First-principles data

r²SCAN run on W2TeSeS2 (Amm2, #38) finished: electronic permittivity by r2SCAN = 11.61
HSE06 run on ZnInON (Pca21, #29) (remark: or more) finished: least vertical distance from the electrons' band to the next, near its edge, in HSE06 = 3 eV
r²SCAN run on YInN2(10-14) slab (R-3m, #166) finished: ionization energy = 3.96 eV
r2SCAN+rVV10 run on BaMg2Bi2 (Pnma, #62), temperature: 300 finished: lattice thermal conductivity in its best direction at 300 K by the Boltzmann equation in r2SCAN = 1.74 W/(m K), mean lattice thermal conductivity with one isotope of each element at 300 K by the Boltzmann equation in r2SCAN = 1.21 W/(m K), share of the heat-carrying phonons' scattering that is by four-phonon collisions at 300 K by the Boltzmann equation in r2SCAN = 18.0 %, free path beyond which half of the heat is carried at 300 K by the Boltzmann equation in r2SCAN = 13.8 nm, lattice thermal conductivity along a at 300 K by the Boltzmann equation in r2SCAN = 0.83 W/(m K), lattice thermal conductivity along b at 300 K by the Boltzmann equation in r2SCAN = 1.74 W/(m K)
r²SCAN run on AgUS3 (R3c) finished: shear modulus = 18 GPa, Young's modulus = 49 GPa
r2SCAN+rVV10 run on Y4Rh3PtBiTe3(10-11) slab (R3m, #160) finished: surface energy = 1.26 J/m2
r2SCAN+U run on Gd2Mo2O7 (I41/a) finished: density = 7.35 g/cm³, energy above competing phases = -30 meV/atom
r²SCAN run on GeSi (P-3m1) finished: formation energy = 0.01 eV/atom
r²SCAN run on Li2TiS3 (Fddd, #70) finished: calculated band gap = 1.01 eV
G0W0@PBEsol run on FeCo3 (P4/mmm, #123) finished: lifetime of electrons at 2 eV by G0W0 from PBEsol = 2.7 fs, inelastic mean free path of electrons at 2 eV by G0W0 from PBEsol = 2.0 nm, inelastic mean free path of electrons at 5 eV by G0W0 from PBEsol = 1.3 nm, lifetime of holes at 2 eV by G0W0 from PBEsol = 3.3 fs, inelastic mean free path of holes at 2 eV by G0W0 from PBEsol = 0.6 nm, ratio of majority to minority electrons' paths at 2 eV by G0W0 from PBEsol = 15.4
r²SCAN run on MgGa2SiN4 (I-42m), (102) surface finished: ionization energy = 5.28 eV
HSE06 run on CoS (cobaltous sulfide) (F-43m, #216), temperature: 300 finished: share of the heat-carrying phonons' scattering that is by four-phonon collisions at 300 K by the Boltzmann equation in HSE06 = 24.0 %, free path beyond which half of the heat is carried at 300 K by the Boltzmann equation in HSE06 = 625.7 nm